Computed values

With CCSD(T)//ωB97X-D3(BJ), we obtain for gas-phase negative ion formation via e⁻ + GaHCl → GaH + Cl⁻ (remark: not checked against measurements) a thermochemical threshold energy at 0 K of -0.68 eV.